Simulation summary

Q: What does HSE06 on r2SCAN geometries give for substitutional Si on the P site at the P core of the undissociated 60° dislocation in gallium phosphide (GaP) [F-43m] (Burgers vector 1/2⟨110⟩, line along ⟨110⟩, glide plane (111), core structure: glide set, with a 5/7 ring and a single period, one defect per 15.4 Å of line) (remark: the same calculation in r2SCAN missed its lab check in Si; includes the potential of a charged line, which depends on the cell)?
A: The binding energy to the dislocation (positive if they attract, Fermi level 0.68 eV above the valence band) is 1.94 eV and the binding energy to the dislocation (positive if they attract, Fermi level 1.51 eV above the valence band) is 0.35 eV.

Q: What does rev-vdW-DF2 give for CH3C(O)2CHC(CH3)O* → CH3C(O)2CHC(CH2)O* + H* on Ir(100) (remark: not checked against measurements)?
A: The reaction energy (each species adsorbed separately) is -0.69 eV.

Task: estimate the PBEsol + Kubo-Greenwood result for the amorphous phase of Ti36Si24C40 (melt-quenched, atoms at rest) (remark: the same calculation in r2SCAN missed its lab check on glasses; glasses richer in Si come out far too low; some light atoms bonded to each other; not fully relaxed; a learned potential made the glass).
Answer: residual resistivity 230 μΩ cm

Q: What does optB88-vdW//rev-vdW-DF2 give for HCl* → Cl* + H*, RhAl(110), Al/Rh-terminated, 8.9 O·nm⁻² pre-adsorbed (1.01 nm² cell) (remark: the same calculation in rev-vdW-DF2 missed its lab check on clean surfaces' barriers; the surface itself rearranges; an adsorbed state may be short-lived; only a state on top of the layer, and a chemisorbed one may have been missed; the saddle has no imaginary mode on a rigid slab; may include a further rebuilding of the surface)?
A: The activation barrier from the adsorbed reactant is 0.03 eV.

Q: What does binary-encounter-Bethe (BEB) theory on G0W0 levels//ωB97X-D3(BJ) give for gaseous Ir(NMe2)2 (name: bis(dimethylamido)iridium) (remark: not checked against measurements)?
A: The total electron-impact ionization cross section at 50 eV is 25.1 Å², the total electron-impact ionization cross section at 70 eV is 26.1 Å², the total electron-impact ionization cross section at 100 eV is 25.1 Å², the total electron-impact ionization cross section at 200 eV is 19.8 Å², the total electron-impact ionization cross section at 500 eV is 11.6 Å² and the total electron-impact ionization cross section at 1000 eV is 6.99 Å².

Q: What does r2SCAN+rVV10 give for a surface O atom (bonded to 3 Ru, and to Hf of the adsorbate; 0.3 Å above the adsorbate-free surface's top heavy atom) beside reacted Hf(MeCp)2Me(OMe) (split into C13H17HfO (on O) and CH3 (on Ru)) on Ru(0001) with one hcp-bound O atom per four top-layer Ru atoms (2×2 periodicity) (coverage 0.57 per nm²) (remark: other products may be lower)?
A: The shortest bond length O-Ru is 2.12 Å, the longest bond length O-Ru is 2.17 Å and the bond length O-Hf (to the adsorbate) is 2.12 Å.

Task: estimate the LC-ωPBE-D3(BJ)/SMD//B3LYP-D4 with no outer waters result for the aqueous conversion of [In(C2H3N3)2(OH)(H2O)3]²⁺ (octahedral, singlet, ligand bound by 2 ring N, protonated at ring N ×2) to [In(C2H2N3)(C2H3N3)(H2O)4]²⁺ (octahedral, singlet, ligand bound by 2 ring N, protonated at ring N) (balanced by liquid water; ligand, in any protonation state: 1,2,4-triazole) (remark: not checked against measurements).
Answer: standard Gibbs energy change at 25 °C 9.4 kJ/mol

Q: What does r2SCAN give for oxygen-vacancy–hydrogen complex near the interface of an amorphous La2O3 film on amorphous SiO2 (1.8 Å into the amorphous La2O3 from interface 1) (remark: one site in one model; the glass itself may hold the carrier; a lower electronic state wasn't relaxed; the same calculation in HSE06 missed its lab check)?
A: The transition level above valence band of amorphous La2O3 (0/-1) is 3.58 eV.